r2SCAN+rVV10 predicts that RbMgUTe$_{3}$ [P2$_{1}$/m] has a d$_{NN}$(Mg–Te) of 2.74 Å, a d$_{NN}$(U–Te) of 3.13 Å and a d$_{NN}$(Rb–Te) of 3.65 Å.
DFT-r2SCAN gives Sr2ScNi9 [R-3m] a nearest-neighbour spacing d(Ni–Ni) of 2.36 Å, a d$_{NN}$(Sc–Ni) of 2.83 Å and a d$_{NN}$(Sr–Ni) of 2.92 Å.
DFT-r2SCAN gives ZrNiAl$_{2}$ [Cmcm] a d$_{NN}$(Ni–Al) of 2.41 Å and a d$_{NN}$(Zr–Ni) of 2.63 Å.
DFT-r2SCAN gives YbB$_{12}$ (ytterbium dodecaboride) [Fm-3m] a nearest-neighbour spacing d(B–B) of 1.71 Å and a d$_{NN}$(Yb–B) of 2.77 Å.
DFT-r2SCAN gives La$_{2}$AuZn [Pmma] a d$_{NN}$(La–Zn) of 3.19 Å and a d$_{NN}$(La–Au) of 3.20 Å.
DFT-r2SCAN predicts that InRhTeO$_{6}$ [P-31c] has a d$_{NN}$(Te–O) of 1.94 Å, a d$_{NN}$(Rh–O) of 2.02 Å and a d$_{NN}$(In–O) of 2.19 Å.
DFT-r2SCAN gives Ti$_{2}$AuGa [P4/mmm] a d$_{NN}$(Au–Ga) of 2.84 Å and a nearest-neighbour spacing d(Ti–Ti) of 2.84 Å.
DFT-r2SCAN predicts that SrMg$_{3}$Ir [P4/nmm] has a d$_{NN}$(Mg–Ir) of 2.53 Å and a d$_{NN}$(Sr–Mg) of 3.57 Å.
DFT-r2SCAN predicts that La$_{2}$RuIrIn$_{4}$ [Amm2] has a d$_{NN}$(La–Ru) of 2.46 Å, a d$_{NN}$(La–Ir) of 2.73 Å and a d$_{NN}$(Ir–In) of 2.82 Å.
DFT-r2SCAN predicts that RbLi7Ge8 [P63mc] has a nearest-neighbour spacing d(Ge–Ge) of 2.49 Å, a d$_{NN}$(Li–Ge) of 2.56 Å and a d$_{NN}$(Rb–Li) of 3.53 Å.
DFT-r2SCAN predicts that Sc$_{3}$AlO [Cmcm] has a d$_{NN}$(Sc–O) of 2.23 Å and a d$_{NN}$(Sc–Al) of 2.92 Å.
DFT-r2SCAN predicts that SrCoRuP$_{2}$ [I-4m2] has a d$_{NN}$(Co–P) of 2.26 Å, a d$_{NN}$(Ru–P) of 2.26 Å and a d$_{NN}$(Sr–P) of 3.24 Å.